Simulation summary

compound  space group  system  theory  remark  result
molybdenum  Im-3m  H_i at the pure edge dislocation, b = (1/2)⟨111⟩,, Burgers vector b = 1/2⟨111⟩, ξ = ⟨112⟩, glide on (110), linear defect density of 1 per 7.7 Å  PBEsol  -  shortest interatomic distance to H at the core 1.98 Å; Löwdin Q(H), core site -0.14 e; distance from the dislocation core center to the most stable site 1.3 Å; excess Voronoi volume of the lowest-energy site, evaluated in the undecorated dislocation core 5.2 %
formation of MoH(O)(BH2O)Br2 from MoO2Br2 and BH3 via gas-phase addition  -  -  PBE0-D3(BJ)//ωB97X-D3(BJ)  not checked against measurements  298 K enthalpy of the transition structure for elementary step 2 of 2 on the singlet PES relative to infinitely separated reactants -65.9 kJ mol⁻¹
low-density amorphous InGaZnO4 (4.75 g/cm³)  -  O atom (bonded to 2 Ga and 1 Zn; 3.83 Å from the defect) at interstitial H (charge -1; as a hydroxyl; nearest metals Ga at 2.3 Å, Zn at 2.5 Å, Ga at 2.7 Å, Ga at 2.8 Å and Zn at 3.0 Å)  r2SCAN  not checked against measurements; a learned potential made the glass; it may ionize in a larger cell; metals trap two of the electrons, and in HSE06 such forms are almost never as stable as charge +1; includes a lasting rearrangement of the glass; without the cell's charged background, about 0.2 eV higher per unit of positive charge; with the core hole its sign may differ  initial-state O 1s core-level binding energy shift relative to the O average in the defect-free film 0.27 eV; initial-state O 1s core-level binding energy shift relative to the same atom in the defect-free structure 0.13 eV
monoclinic hafnia  P2_1/c  interstitial B atom (B_i), charge 0, spin 1/2, about C1 symmetry, nucleus: Hf with 7 O at 2.04 to 2.24 Å, 3.22 Å from the atom with the most spin  DD-PBE0 on HSE06 geometries  this charge is never the stable one  net unpaired spin inside the atomic Voronoi polyhedron 0.011 electrons